First-principles data

r2SCAN gives AgPt2Hf (space group Pmmn, No. 59) a shear modulus G of 70 GPa and a Young's modulus (Y) of 189 GPa. r2SCAN predicts that BiAlCdTe (space group R3m, No. 160) has a shear modulus G of 20 GPa and a Young's modulus (Y) of 51 GPa. r2SCAN+rVV10 gives Cs3Se2H (space group P21/c, No. 14) a shear modulus G of 6 GPa and a Young's modulus (Y) of 16 GPa. r2SCAN predicts that ordered Hf0.5Zr0.5W2 (space group F-43m, No. 216) has a shear modulus G of 98 GPa and a Young's modulus (Y) of 256 GPa.